With r2SCAN, we obtain for SrCaMgAl (F4̄3m) an elastic constant C11 of 41.6 GPa, an elastic constant C12 of 23.7 GPa and an elastic constant C44 of 33.5 GPa.